When the (11-20) surface of Cu2GaAlO4 (P-3m1) (5.9 Å film) is calculated with DFT (PBEsol), the ionization potential is 4.91 eV.
We ran DFT (PBEsol) on Ag2CdLi (P4/mmm, tetragonal) and found that its volume is 16.5 Å³ per atom.
We ran r²SCAN+D3(BJ) on a Bi_Te center in PtTe2 (platinum ditelluride) (P-3m1, trigonal) (1 in 18) and found that its substitution energy is 0.00 eV.
When N substituting for Se (site 1 of 3) in Hf2Se3Te (P-3m1) (5.56% N) is calculated with PBE+D3(BJ), the lattice constant a is 3.727 Å, the lattice constant c is 24.66 Å, the mean distance from the doped site to its 3 nearest neighbours is 2.046 Å and the change in volume per atom is -2.057 %.
When a two-dimensional (2D) nanosheet of Se4SnV (C2/m, monoclinic) (1 layer) is calculated with DFT (LDA) (remark: doubtful), the work function is 5.59 eV.
We ran r²SCAN+D3(BJ)-ATM on a Se_i (q = 0) center in Al6SSe5 (Cm, monoclinic) (36-atom cell, from the pure elements) (remark: doubtful: it includes the strain energy of another functional's geometry) and found that its defect formation energy is -0.39 eV.
We ran DFT (PBEsol) on CSiV2 (R-3m, rhombohedral) and found that its lattice constant a is 2.865 Å and its lattice constant c is 19.00 Å.
When ordered In0.4Ga0.6Sb (Imm2, orthorhombic) is calculated with DFT (PBEsol), the energy of formation is -0.09 eV per atom.